DFT results

Compound	Symmetry	Case	Method	Remark	Surface energy [J/m2]
gold indium antimonide (Au3InSb2)	I4/mmm, no. 139	(0 0 1)-oriented surface, 8.6 Å thick film	PET-MAD-S 1.6 (machine-learned potential)	-	0.21
calcium manganese bismuth oxide (Ca2MnBiO6)	C2/m, no. 12	(0 1 0)-oriented surface, 8.3 Å thick film	MACE-MPA-0 (machine-learned potential)	not the ground state	1.18
Mn2Fe3Co2 intermetallic	C2/m, no. 12	(1 1 0)-oriented surface, 3.8 Å thick film	DFT (r2SCAN)	-	2.35
Zr2Ag3 intermetallic	I4/mmm, no. 139	(1 1 0)-oriented surface, 7.1 Å thick film	DFT (PBEsol)	-	1.58
MoAs2	C2/m	(110) surface, 12.1 Å film	DFT (LDA)	doubtful: it includes the strain energy of another functional's geometry	1.41
Sn4SbP2	R-3m, no. 166	(10-11)-oriented surface, 10.5 Å thick film	SevenNet-0 (machine-learned potential)	-	0.19
B2 GdCu	-	(1 1 0)-oriented surface, 7.3 Å thick film	DFT (r2SCAN)	-	1.09
strontium rhodium antimonide (Sr2Rh3Sb4)	Fmmm, no. 69	(0 0 1)-oriented surface, 19.9 Å thick film	HSEsol	doubtful: it includes the strain energy of another functional's geometry	0.26
rubidium silver sulfide (RbAgS3)	C2/c, no. 15	(0 0 1)-oriented surface, 10.5 Å thick film	hybrid DFT (HSE06)	-	0.08
ordered AlAs0.6Sb0.4	Imm2, no. 44	(0 1 0)-oriented surface, 10.4 Å thick film	SCAN	doubtful: it includes the strain energy of another functional's geometry	0.71
yttrium platinum telluride (Y2PtTe)	R-3m, no. 166	(11-20)-oriented surface, 8.2 Å thick film	rMS-RPBEl	doubtful: it includes the strain energy of another functional's geometry	0.85
YScCS	R3m, no. 160	(11-20)-oriented surface, 7.1 Å thick film	DFT (r2SCAN)	-	1.63